First-principles data

When the etch step (*O)SiF3 + HCl(g) + NH3(g) → *OH + NH3(g) + SiClF3(g) (HCl breaking the last Si-O back bond, with NH3 as the proton's relay; once the site has reacted with 2 HF) on amorphous SiO2 with 4.1 OH per nm² (at the Si that starts bonded to F at 1.56, F at 1.57, F at 1.57 and O at 1.60 Å, whose 1.60 Å bond breaks, 1.45 nm² cell) is calculated with HSE06-D3(BJ)//r²SCAN+rVV10 with a ωB97M-V cluster correction (remark: r2SCAN+rVV10 missed its lab check on barriers; a barrierless path may exist; a higher saddle may lie on the way; a proton is already shared or passed in the adsorbed state; one patch of a glass that a learned potential made; one site of one small amorphous model; the saddle covers only a later part of the step; the surface is metastable, as it has a lower form), the reaction barrier measured from the adsorbed initial state is 1.29 eV and the overall activation barrier including desorption (largest uphill energy difference from any state to a later one) is 1.99 eV.